When a C atom (bonded to 2 C and N) of intact adsorbed aniline on bare amorphous Al2O3 (coverage 0.90 per nm²) is calculated with r2SCAN ΔSCF on r2SCAN+rVV10 geometries (remark: not checked against measurements; one small patch, and a learned potential made the glass), the ΔBE(C 1s) vs. C bonded to N and 2 C in C6H5NH2(g) is 0.81 eV, the initial-state part of the C 1s shift (relative to C bonded to N and 2 C in gaseous aniline) is 1.70 eV and the final-state (screening) part of the C 1s shift (relative to C bonded to N and 2 C in gaseous aniline) is -0.89 eV.
When a C atom (bonded to H and 2 C, and to Si of the surface) of intact adsorbed HfCp(NMe2)3 on beta-Si$_{3}$N$_{4}$ (0001) (clean surface) (coverage 0.67 per nm²) is calculated with HSE06 ΔSCF on r2SCAN+rVV10 geometries (remark: not checked against measurements; the surface is metastable, as it has a lower form; partly dissociated, with a bond stretched by over 18%; at best metastable, as a reacted form is lower), the C 1s core-level shift (CLS) referenced to the C atom with H, 2 C and Hf neighbors in an isolated HfCp(NMe2)3 molecule is -0.03 eV.